formula & symmetry & theory & calculated smallest direct gap [eV] & hole mass (harmonic mean over directions) [m_e] \\
\hline
C$_6$H$_6$S$_6$ & P2$_1$/c, No. 14 & HSE06+D3 & 3.552 & 3.624 \\